First-principles data

tetragonal strontium hafnate [I4/mcm], -0.75% uniaxial strain along [110]
functional: GLLB-SC
effective mass of electrons: 0.69 m₀

ScGaH4F2 [I4/mmm]
functional: HSE06
remark: doubtful
effective mass of electrons: 1.13 m₀

C$_{10}$H$_{14}$O$_4$Pt [P$\bar{1}$], at 1.5 GPa
functional: rVV10
effective mass of electrons: 2.58 m₀

HfZrMo$_4$O$_{16}$ [C2], +1% biaxial strain in the (001) plane
functional: WC
effective mass of electrons: 1.64 m₀

CuAg$_2$VS$_3$Se [Cm]
functional: PBEsol
remark: doubtful
effective mass of electrons: 1.86 m₀

SiGe7 [P-4m2], at 3 GPa
functional: r2SCAN
remark: doubtful
effective mass of electrons: 0.26 m₀

indium sulfide (In$_2$S$_3$) [Cc], -1.5% uniaxial strain along [010]
functional: PBEsol
effective mass of electrons: 0.19 m₀

Al8As3Sb5 [R3m], at 8 GPa
functional: r2SCAN
effective mass of electrons: 0.35 m₀

Hf$_2$ZrS$_4$Se$_2$ [P$\bar{3}$m1]
functional: MGGAC
effective mass of electrons: 0.54 m₀

BeZn$_4$Se$_2$Te$_3$ [R3m]
functional: r2SCAN
effective mass of electrons: 0.15 m₀

Cd$_3$Zn$_2$Se$_2$Te$_3$ [R3m], +4.5% shear strain between [1-100] and [0001]
functional: r2SCAN
effective mass of electrons: 0.10 m₀

C$_4$H$_8$N$_{10}$S$_8$ [P$\bar{1}$]
functional: rev-vdW-DF2
remark: doubtful
effective mass of electrons: 1.90 m₀

BaSiTe$_3$ [C2/m]
functional: PBEsol+D3(BJ)
remark: doubtful
effective mass of electrons: 0.75 m₀

chalcopyrite copper gallium sulfide
functional: LDA
effective mass of electrons: 0.15 m₀
experiment: electron mass 0.13 m_e (phase-shift-difference)

Tl$_2$LiAgBr$_2$Cl$_2$ [Pmm2]
functional: r2SCAN
effective mass of electrons: 0.55 m₀

B$_4$NP$_2$As [P3m1]
functional: r2SCAN
remark: doubtful: the gap is so narrow that the bands may be inverted
effective mass of electrons: 0.27 m₀

Sr$_3$PbS$_4$ [P4/mmm]
functional: LDA
effective mass of electrons: 0.19 m₀

Ni2In-type barium fluoride
functional: LDA
effective mass of electrons: 0.54 m₀

Sc3InGaN5 [Imm2], -4.5% biaxial strain in the (001) plane
functional: mBJ
effective mass of electrons: 0.45 m₀

Mg$_4$WTe$_3$O$_{16}$ [C2], -3% biaxial strain in the (001) plane, other dimensions held
functional: PBEsol
effective mass of electrons: 0.53 m₀

C$_{10}$H$_{10}$Br$_2$O$_2$ [Cc], at 2 GPa
functional: LDA
remark: doubtful
effective mass of electrons: 2.93 m₀

TiSnPtS$_6$ [Cm]
functional: r2SCAN+rVV10
remark: doubtful
effective mass of electrons: 1.45 m₀

Zn$_2$Pb$_5$S$_5$Se$_2$ [Cm]
functional: SCAN
effective mass of electrons: 0.40 m₀

phosphorus pentafluoride (PF$_5$) [P4/n]
functional: optB88-vdW
effective mass of electrons: 1.12 m₀

Mg$_2$ZnBN$_3$ [P6$_3$/mmc], -0.75% biaxial strain in the (0001) plane
functional: LDA
effective mass of electrons: 0.25 m₀

LaTiNO$_2$ [I2$_1$2$_1$2$_1$], +3% biaxial strain in the (001) plane
functional: r2SCAN
effective mass of electrons: 0.95 m₀

Ag3InAl2Se6 [I-4]
functional: PBEsol
effective mass of electrons: 0.09 m₀

Sn2HfSSe5 [P3m1]
functional: LAK
effective mass of electrons: 0.44 m₀

Pb$_2$SrCaS$_4$ [P2/m]
functional: r2SCAN
effective mass of electrons: 0.30 m₀

carbon dioxide-III, at 6 GPa
functional: mBJ
effective mass of electrons: 1.40 m₀

LiLu$_2$NbO$_6$ [P2$_1$/c]
functional: r2SCAN+SOC
effective mass of electrons: 1.35 m₀

BaPbCl$_4$ [P4/mmm]
functional: r2SCAN
effective mass of electrons: 0.46 m₀